DFT results

According to DFT-HSE06, HgZnCdSe3 (Cc, no. 9) has a highest zone-centre vibration of the computed cell of 204.2 cm⁻¹ and an energy of mixing from HgZn2Se3 and HgCd2Se3 in the Cc structure of 2.418 meV/atom. At the GAM level, TaCoSi (F-43m, no. 216) shows a highest zone-centre vibration of the computed cell of 384.1 cm⁻¹. At the DFT-HSE06 level, Cu4SeO (P-43m, no. 215) shows a highest zone-centre vibration of the computed cell of 579.6 cm⁻¹. According to PET-MAD-S 1.6+D3(BJ) (machine-learned potential), ordered Si0.75Ge0.25S1.5Se0.5 (P1, no. 1) has a highest zone-centre vibration of the computed cell of 594.6 cm⁻¹ and an energy of mixing from Si2S3Se and Ge2S3Se in the Cm structure of 2.585 meV/atom.